Calculated properties

With HSE06 on r2SCAN geometries, we obtain for an O atom (bonded to 1 In, 1 Ga and 1 Zn; 3.99 Å from the defect) at an O vacancy holding one H (charge -1; as H on metal; the missing O was bonded to 2 Ga and 1 Zn; nearest metals In at 2.0 Å, In at 2.1 Å, In at 2.4 Å, Ga at 2.8 Å and Ga at 3.5 Å) in amorphous InGaZnO4 (remark: such values missed their lab check; a learned potential made the glass; it may ionize in a larger cell; metals trap two of the electrons, and in HSE06 such forms are almost never as stable as charge +1) a quadrupole coupling C_Q of ¹⁷O of 5.00 MHz.